Crystal & Symmetry & System & Functional & Remark & Calculated band gap [eV] \\
\hline
NiPtTa4 & #124 & (101) surface plane, 5.9 Å film & r2SCAN+rVV10 & - & 0.00 \\
In2O5V & #63 & (001) surface plane, 5.1 Å film & hybrid DFT (HSE06) & doubtful & 1.29 \\
GaI5Na4 & #12 & (100) surface plane, 19.7 Å film & DFT (PBEsol) & - & 2.65 \\
U2Co2Sn & P4/mbm & (100) surface, 3.6 Å film & DFT (PBEsol) & - & 0.00 \\